Simulation summary

rubidium barium calcium fluoride Rb$_2$BaCaF$_6$ [P2$_1$], element: F, temperature: 800, vacancies: 0; PET-MAD, by classical dynamics (remark: an upper limit); log10 D*(F) at 800 K (value or upper limit, perfect crystal, universal-potential MD): -5.48 cm²/s; decimal logarithm of the perfect-crystal fluorine-ion conductivity at 800 K (universal-potential molecular dynamics, estimate or upper limit): -1.15 S/cm